clean (111) surface of copper, tris(acetylacetonato)ruthenium adsorbed, 1.48 nm² supercell, gas pressure 10 Pa | transition-state theory on optB88-vdW//r2SCAN+rVV10 (remark: not checked against measurements; a lower, reacted state exists) | lg θ_eq for molecular adsorption at 250 °C, with no reactions considered -9.8
clean (110) surface of tungsten, isopropoxodimethylaluminium adsorbed on a full inhibitor layer of butanethiol (bound by BuSH → C4H9S* + ½ H2; 6.1 per nm²), 1.48 nm² supercell, gas pressure 10 Pa | transition-state theory on r2SCAN+rVV10 (remark: not checked against measurements; with estimated vibrations) | lg θ_eq for molecular adsorption at 250 °C, with no reactions considered -10.8
a-HfO2 slab with 6.7 surface OH per nm², HfCl4 adsorbed on a full inhibitor layer of octylphosphonic acid (bound by OctPO3H2 + OH* → PC8H17O3* + H* + H2O; 5.0 per nm²), 1.19 nm² supercell, gas pressure 10 Pa | transition-state theory on optB88-vdW//r2SCAN+rVV10 (remark: not checked against measurements; one patch of a glass that a learned potential made; the reference layer relaxed to a lower form; with estimated vibrations) | lg θ_eq for molecular adsorption at 250 °C, with no reactions considered -8.7
bare Ir(111), HfCl4 adsorbed on a full inhibitor layer of butanethiol (bound by BuSH → C4H9S* + ½ H2; 5.7 per nm²), less one molecule per cell,, 1.59 nm² cell, gas at 10 Pa | transition-state theory on r2SCAN+rVV10 (remark: not checked against measurements; with estimated vibrations) | lg θ_eq for molecular adsorption at 250 °C, with no reactions considered -3.6
a-SiO2 slab with 4.1 surface OH per nm², MoO2Cl2 adsorbed on a full inhibitor layer of benzoic acid (bound by PhCOOH + OH* → C7H5O2* + H2O; 3.4 per nm²), 1.45 nm² supercell, gas pressure 10 Pa | transition-state theory on HSE06-D3(BJ)//r2SCAN+rVV10 (remark: not checked against measurements; one patch of a glass that a learned potential made; the slab has a lower form; with estimated vibrations) | lg θ_eq for molecular adsorption at 400 °C, with no reactions considered -9.1
clean TiN (100) facet, (ethylcyclopentadienyl)(pyrrolyl)ruthenium adsorbed on a full inhibitor layer of acetylacetone (enol) (bound by Hacac → C5H7O2* + ½ H2; 3.4 per nm²), less one molecule per cell,, 1.78 nm² supercell, gas pressure 10 Pa | transition-state theory on rev-vdW-DF2//r2SCAN+rVV10 (remark: not checked against measurements; with estimated vibrations) | lg θ_eq for molecular adsorption at 250 °C, with no reactions considered -9.3
amorphous Ta2O5 with 4.7 OH/nm² after CpRu(CO)2Et reacts as O-H* + RuCpEt(CO)2 → O-Ru(C5H5)(CO)2* + C2H6, H2 adsorbed, 1.27 nm² supercell, gas pressure 10 Pa | transition-state theory on r2SCAN+rVV10 (remark: not checked against measurements; one patch of a glass that a learned potential made; the slab has a lower form) | lg θ_eq for molecular adsorption at 250 °C, with no reactions considered -7.9
bare cubic TaN(100), distorted, pentakis(dimethylamido)tantalum adsorbed on a full inhibitor layer of aniline (bound by aniline → C6H6N* + ½ H2; 3.9 per nm²), 1.54 nm² supercell, gas pressure 10 Pa | transition-state theory on optB88-vdW//r2SCAN+rVV10 (remark: not checked against measurements; its electronic state is in doubt; the ideal slab's distortion is peculiar to this cell; with estimated vibrations) | lg θ_eq for molecular adsorption at 250 °C, with no reactions considered -7.8
ruthenium (0001) surface with an ordered (2×2) oxygen adlayer in hcp hollows at 1/4 monolayer coverage, tetrakis(tert-butoxo)hafnium adsorbed, 1.76 nm² supercell, gas pressure 10 Pa | transition-state theory on r2SCAN+rVV10 (remark: not checked against measurements; includes a rearrangement of the surface) | lg θ_eq for molecular adsorption at 250 °C, with no reactions considered 0.0
clean (110) surface of molybdenum, tris(tert-butoxy)(hydroxy)silane adsorbed on a full inhibitor layer of (dimethylamino)trimethylsilane (bound by SiMe3(NMe2) → SiC5H14N* + ½ H2; 2.0 per nm²), 1.54 nm² supercell, gas pressure 10 Pa | transition-state theory on rev-vdW-DF2//r2SCAN+rVV10 (remark: not checked against measurements; with estimated vibrations) | lg θ_eq for molecular adsorption at 250 °C, with no reactions considered -10.3
amorphous Si3N4 with 4.3 NH2 and 4.3 NH per nm², tetrakis(dimethylamido)hafnium adsorbed on a full inhibitor layer of pinacolborane (bound by HBpin + H* → BC6H12O2* + H2; 1.7 per nm²), less one molecule per cell,, 1.16 nm² cell, gas at 10 Pa | transition-state theory on ωB97M-V//r2SCAN+rVV10 (remark: not checked against measurements; crowded by its periodic images; one patch of a glass that a learned potential made; the slab has a lower form; with estimated vibrations) | lg θ_eq for molecular adsorption at 250 °C, with no reactions considered -6.3
OH-terminated hexagonal La2O3(0001) at a coverage of 10.0 OH nm⁻², bis(ethylcyclopentadienyl)ruthenium adsorbed on a full inhibitor layer of butanethiol (bound by BuSH + OH* → C4H9S* + H2O; 5.8 per nm²), 1.20 nm² supercell, gas pressure 10 Pa | transition-state theory on optB88-vdW//r2SCAN+rVV10 (remark: not checked against measurements; crowded by its periodic images; the slab has a lower form; the surface has many forms, and lower ones may exist; with estimated vibrations) | lg θ_eq for molecular adsorption at 250 °C, with no reactions considered -7.8